r2SCAN gives Ta2Zr4Si3C2 in #5 a theoretical density of 7.390 g/cm^3, a nearest-neighbor distance averaged over all atoms of 2.381 Å, a cell length a of 6.349 Å, a cell length b of 10.44 Å, a unit-cell parameter c of 6.008 Å and a conventional-cell β of 109.5 deg. r2SCAN predicts that Hf3Zr3Ga2O2 in Cm has a theoretical density of 9.822 g/cm^3, a nearest-neighbor distance averaged over all atoms of 2.376 Å, a cell length a of 11.10 Å, a cell length b of 3.441 Å, a unit-cell parameter c of 8.677 Å and a conventional-cell β of 90.02 deg. Experimentally, Co2B (I4/mcm) has a density of 8100 kg/m³, or 8.1 g/cm³. r2SCAN predicts that dicobalt boride (Co2B) in #139 has a theoretical density of 7.631 g/cm^3, a nearest-neighbor distance averaged over all atoms of 2.087 Å and a mean bond length at the B site for 6-fold coordination of 2.087 Å. PBEsol gives Pd3Co4FeB8 in #1 a theoretical density of 8.471 g/cm^3, a nearest-neighbor distance averaged over all atoms of 1.954 Å, a cell length a of 4.002 Å, a cell length b of 5.548 Å, a unit-cell parameter c of 6.158 Å and a mean bond length at the Pd site for 7-fold coordination of 2.249 Å. r2SCAN gives CoW5Ta6 in #71 a theoretical density of 17.41 g/cm^3, a nearest-neighbor distance averaged over all atoms of 2.758 Å, a cell length a of 4.531 Å, a cell length b of 6.399 Å, a unit-cell parameter c of 13.58 Å and a mean bond length at the W site for 8-fold coordination of 2.774 Å. r2SCAN predicts that Bi3Pt4SbSe4 in #8 has a theoretical density of 10.85 g/cm^3, a nearest-neighbor distance averaged over all atoms of 2.635 Å, a cell length a of 10.57 Å, a cell length b of 8.244 Å, a unit-cell parameter c of 8.302 Å and a conventional-cell β of 128.7 deg. r2SCAN predicts that CsLaSnF6 in P321 has a theoretical density of 5.321 g/cm^3, a nearest-neighbor distance averaged over all atoms of 2.358 Å, a cell length a of 6.885 Å, a unit-cell parameter c of 7.670 Å and a mean bond length at the Sn site for 6-fold coordination of 2.456 Å. r2SCAN predicts that NbV3B4 in Cm has a theoretical density of 6.212 g/cm^3, a nearest-neighbor distance averaged over all atoms of 2.035 Å, a cell length a of 6.224 Å, a cell length b of 6.032 Å, a unit-cell parameter c of 4.399 Å and a conventional-cell β of 110.7 deg.